Computed values

Formula	Space group	Case	Method	Average volume per atom [Å3/atom]
rhombohedral ScGa3O6	R3	+1.5% uniaxial deformation along [11-20]	DFT (PBE)	10.6
Ti2AlC MAX phase	-	-	MACE-MPA-0 (machine-learned potential)	13.8
rhombohedral PbGeAs2	R3m	-	rev-vdW-DF2	31.8
tetragonal HfWO5	I4mm	at 20 GPa	MACE-MPA-0 (machine-learned potential)	14.5